DFT results

Cs6AuH5 in C2/m
functional: r²SCAN+rVV10
ΔEf: -0.27 eV per atom

Ba2ScNpO6 in C2/m
functional: r²SCAN
ΔEf: -3.47 eV per atom

NbWB in Cmcm
functional: r²SCAN
ΔEf: -0.55 eV per atom

RaSr5Te6 in C2/m
functional: r²SCAN+rVV10
ΔEf: -2.02 eV per atom

RbAc5Se8 in I-4
functional: r²SCAN+rVV10
ΔEf: -2.32 eV per atom

LiSrNpO5 in C2/c
functional: r²SCAN
ΔEf: -2.83 eV per atom

Rb2Mg3NbF12 in R-3m
functional: r²SCAN
ΔEf: -3.50 eV per atom

Ca3Ga2Sn2 in C2/m
functional: r²SCAN
ΔEf: -0.65 eV per atom